Computed values

compound & space group & case & method & remark & result \\
\hline
monoclinic HfO$_{2}$ & - & nearest-neighbor Mg$_{Hf}$–Zr$_{Hf}$ pair, charge state -2 & r²SCAN & such values missed their lab check & initial-state O 1s BE shift vs. pristine bulk (one atom, 0.7 Å from defect center) -0.89 eV; initial-state O 1s BE shift vs. pristine bulk (one atom, 2.3 Å from defect center) -0.87 eV; initial-state O 1s core-level binding-energy shift relative to the perfect crystal (single atom 2.4 Å from the defect center, lower value of the 2 inequivalent sites at that distance) -0.94 eV; O 1s BE(defective) − BE(pristine), initial state only, single atom, higher-valued of 2 kinds of site at 2.4 Å from the defect centre -0.35 eV; ΔE$_{B}$(O 1s) relative to the perfect crystal (initial state, mean of 2 atoms 2.9 Å from the defect centre) -0.32 eV; initial-state O 1s BE shift vs. pristine bulk (one atom, 3.0 Å from defect center) -0.36 eV \\
monoclinic ZrO$_{2}$ & P2$_{1}$/c, monoclinic & nearest-neighbor Mg$_{Zr}$–Ti$_{Zr}$ pair, charge state -2 & r²SCAN & such values missed their lab check & initial-state O 1s BE shift vs. pristine bulk (one atom, 0.6 Å from defect center) -0.18 eV; initial-state O 1s BE shift vs. pristine bulk (one atom, 2.3 Å from defect center) -0.14 eV; initial-state O 1s BE shift vs. pristine bulk (one atom, 2.4 Å from defect center) -0.72 eV; initial-state O 1s BE shift vs. pristine bulk (one atom, 2.5 Å from defect center) -0.14 eV; initial-state O 1s core-level binding energy shift relative to pristine bulk for an atom 2.9 Å from the defect center (3rd highest value among 3 inequivalent site types at that distance) -0.82 eV; initial-state O 1s core-level binding energy shift relative to the pristine crystal for an atom 2.9 Å from the defect center (2nd highest value among 3 inequivalent site types at that distance) -0.71 eV \\
hexagonal La$_{2}$O$_{3}$ & P$\bar{3}$m1, trigonal & nearest-neighbor Zr$_{La}$–Va$_{O}$ pair, defect charge +3, O site with CN = 4, host d(O–La) = 2.37–2.45 Å & r²SCAN & such values missed their lab check & ΔE$_{B}$(O 1s) relative to the perfect crystal (initial state, mean of 3 atoms 1.9 Å from the defect centre) 0.49 eV; ΔE$_{B}$(O 1s) relative to the perfect crystal (initial state, mean of 3 atoms 3.1 Å from the defect centre) 0.57 eV; ΔE$_{B}$(O 1s) relative to the perfect crystal (initial state, mean of 3 atoms 3.9 Å from the defect centre) 0.41 eV \\
beta-Ga2O3 & C2/m & S on O's site next to interstitial Li, charge +1, on the O site with 3 Ga at 1.84 to 1.94 Å & r²SCAN & such values missed their lab check & initial-state O 1s BE shift vs. pristine bulk (one atom, 3.5 Å from defect center) 0.18 eV; initial-state O 1s BE shift vs. pristine bulk (one atom, 4.0 Å from defect center) 0.17 eV; initial-state O 1s BE shift vs. pristine bulk (one atom, 4.9 Å from defect center) 0.54 eV \\
ordered Hf$_{0.5}$Zr$_{0.5}$O$_{2}$ & Pc, monoclinic & nearest-neighbor La$_{Zr}$–Ti$_{Hf}$ pair, polar orthorhombic phase, alternating Hf/Zr (001) layers, charge state -1 & r²SCAN & such values missed their lab check & initial-state O 1s BE shift vs. pristine bulk (one atom, 4.2 Å from defect center) -0.32 eV \\